Calculated properties

When cubic Co3Nb (space group Fm-3m) (lattice parameters set to NbCu3 values) is calculated with r²SCAN, the density of states N(E) averaged over approximately EF ± 0.2 eV is 1.062 states/eV per atom, the avg. Fermi velocity vF is 2.221 10⁵ m/s, the spin polarisation in the vicinity of the Fermi level is -29.63 % and the highest spin magnetic moment among all atomic sites is 2.028 μ_B.

We ran r²SCAN on cubic CoGaRuZr (space group F-43m) and found that its density of states N(E) averaged over approximately EF ± 0.2 eV is 0.103 states/eV per atom, its Voigt–Reuss–Hill shear modulus is 96.65 GPa, its VRH Young's modulus is 249.2 GPa, its elastic tensor component C11 is 323.9 GPa, its elastic tensor component C12 is 133.3 GPa and its elastic tensor component C44 is 97.59 GPa.

When tetragonal Fe2NbNi5 (space group I4/mmm) (lattice parameters set to CrFe2Ni5 values) is calculated with SCAN+rVV10, the density of states N(E) averaged over approximately EF ± 0.2 eV is 0.559 states/eV per atom, the spin polarisation in the vicinity of the Fermi level is -75.86 % and the highest spin magnetic moment among all atomic sites is 2.555 μ_B.

When rhombohedral iron (space group R-3m) is calculated with HSE06, the density of states N(E) averaged over approximately EF ± 0.2 eV is 0.851 states/eV per atom and the avg. Fermi velocity vF is 4.540 10⁵ m/s.

We ran HSE06 on A15 RhV3 (remark: doubtful) and found that its density of states N(E) averaged over approximately EF ± 0.2 eV is 0.312 states/eV per atom.

We ran GGA-PBEsol on tetragonal AuCaGeZn2 (space group I4mm) and found that its density of states N(E) averaged over approximately EF ± 0.2 eV is 0.333 states/eV per atom.

When trigonal Co7Ir2Ni (space group P3m1) (external pressure of 20 GPa) is calculated with r²SCAN, the density of states N(E) averaged over approximately EF ± 0.2 eV is 0.775 states/eV per atom, the spin polarisation in the vicinity of the Fermi level is -31.29 % and the highest spin magnetic moment among all atomic sites is 1.856 μ_B.

We ran LDA on monoclinic As3Ga4N (space group Cm) ([010]–[100] shear strain: +0.75%) and found that its density of states N(E) averaged over approximately EF ± 0.2 eV is 0.052 states/eV per atom.

When tetragonal InPd7 (space group I4/mmm) (external pressure of 2.5 GPa) is calculated with SCAN, the density of states N(E) averaged over approximately EF ± 0.2 eV is 1.183 states/eV per atom.

When HfNbIr6 (space group Fm-3m) is calculated with r²SCAN, the density of states N(E) averaged over approximately EF ± 0.2 eV is 0.483 states/eV per atom.

When monoclinic Te4Ti3 (space group C2/m) (external pressure of 3 GPa) is calculated with GAM, the density of states N(E) averaged over approximately EF ± 0.2 eV is 0.795 states/eV per atom.

When monoclinic Bi5Hg2In (space group Cm) is calculated with LDA (remark: doubtful: it relaxed to a cell whose proportions differ from the given one's by over 8%), the density of states N(E) averaged over approximately EF ± 0.2 eV is 0.490 states/eV per atom.

When orthorhombic AlLaPd4 (space group Cmmm) is calculated with GGA-PBEsol, the density of states N(E) averaged over approximately EF ± 0.2 eV is 0.305 states/eV per atom, the Voigt–Reuss–Hill shear modulus is 49.43 GPa, the VRH Young's modulus is 132.6 GPa, the ν (Hill average) is 0.342, the polycrystalline longitudinal sound velocity is 4.713 km/s and the transverse wave speed cT in a polycrystalline solid is 2.312 km/s.

When tetragonal AuCuLaSn2 (space group I-4m2) (lattice parameters set to LaCuAuGe2 values) is calculated with PBEsol+D3(BJ), the density of states N(E) averaged over approximately EF ± 0.2 eV is 0.251 states/eV per atom.

We ran r2SCAN+rVV10 on orthorhombic LaNiPtScZn4 (space group Amm2) and found that its density of states N(E) averaged over approximately EF ± 0.2 eV is 0.455 states/eV per atom.

We ran TASK on hexagonal CuNdPb (space group P63/mmc) (remark: not the ground state) and found that its density of states N(E) averaged over approximately EF ± 0.2 eV is 2.125 states/eV per atom, its spin polarisation in the vicinity of the Fermi level is 69.31 % and its highest spin magnetic moment among all atomic sites is 3.276 μ_B.

When YSn3 (space group Pm-3m) (on the lattice of USn3) is calculated with LDA, the density of states N(E) averaged over approximately EF ± 0.2 eV is 0.533 states/eV per atom and the avg. Fermi velocity vF is 7.430 10⁵ m/s.

We ran LDA on ZrSn2S2Te2Se2 (space group C2/m) and found that its density of states N(E) averaged over approximately EF ± 0.2 eV is 0.303 states/eV per atom.

We ran LAK on cubic Rh3Ti (space group Pm-3m) ([110]–[001] shear strain: +3.6%) and found that its density of states N(E) averaged over approximately EF ± 0.2 eV is 0.887 states/eV per atom, its avg. Fermi velocity vF is 4.114 10⁵ m/s, its E_strain is 9.248 meV/atom and its shear stress component is 5.655 GPa.

When monoclinic InSe2Y (space group C2/c) is calculated with HSE06, the density of states N(E) averaged over approximately EF ± 0.2 eV is 0.217 states/eV per atom.

We ran r²SCAN on trigonal CoFe8Ni (space group P3m1) and found that its density of states N(E) averaged over approximately EF ± 0.2 eV is 1.009 states/eV per atom, its spin polarisation in the vicinity of the Fermi level is -74.19 % and its highest spin magnetic moment among all atomic sites is 2.838 μ_B.

We ran SG4 on hexagonal CSiZr2 (space group P63/mmc) and found that its density of states N(E) averaged over approximately EF ± 0.2 eV is 0.340 states/eV per atom.

We ran r2SCAN+rVV10 on trigonal STaTe3Zr (space group P3m1) ((0001) biaxial strain, ε = -1.5%) and found that its density of states N(E) averaged over approximately EF ± 0.2 eV is 0.600 states/eV per atom.

When rhombohedral ordered Zr0.8Ti0.2N (space group R-3m) is calculated with LDA (VWN), the density of states N(E) averaged over approximately EF ± 0.2 eV is 0.367 states/eV per atom.

We ran MS-PBEl on tetragonal CoNi2Pd2 (space group I4mm) and found that its density of states N(E) averaged over approximately EF ± 0.2 eV is 1.090 states/eV per atom, its spin polarisation in the vicinity of the Fermi level is -68.66 % and its highest spin magnetic moment among all atomic sites is 2.015 μ_B.

When trigonal Au5Bi2Ga2Pd (space group P3m1) is calculated with r²SCAN, the density of states N(E) averaged over approximately EF ± 0.2 eV is 0.340 states/eV per atom.

When YCuSi (space group P4/nmm) (at 1.5 GPa) is calculated with TPSS, the density of states N(E) averaged over approximately EF ± 0.2 eV is 0.372 states/eV per atom.

When tetragonal Mn4NiPd3 (space group I4/mmm) is calculated with HSE12s, the density of states N(E) averaged over approximately EF ± 0.2 eV is 0.249 states/eV per atom, the spin polarisation in the vicinity of the Fermi level is -12.68 % and the highest spin magnetic moment among all atomic sites is 4.362 μ_B.

We ran r²SCAN on tetragonal AgFeO4 (space group I-4) ((100) biaxial strain, ε = -0.8%) and found that its density of states N(E) averaged over approximately EF ± 0.2 eV is 0.341 states/eV per atom, its spin polarisation in the vicinity of the Fermi level is 60.98 % and its highest spin magnetic moment among all atomic sites is 1.101 μ_B.

When hexagonal AuNiSn (space group P-62m) ((11-20) biaxial strain, ε = -0.8%) is calculated with r²SCAN, the density of states N(E) averaged over approximately EF ± 0.2 eV is 0.528 states/eV per atom, the E_strain is -0.076 meV/atom and the average in-plane stress (tensile positive) is 0.038 GPa.

We ran HSE06 on TaIr2In (space group P4/mmm) and found that its density of states N(E) averaged over approximately EF ± 0.2 eV is 0.462 states/eV per atom and its avg. Fermi velocity vF is 6.286 10⁵ m/s.

When cubic AgCu7 (space group Fm-3m) is calculated with HSE06, the density of states N(E) averaged over approximately EF ± 0.2 eV is 0.252 states/eV per atom.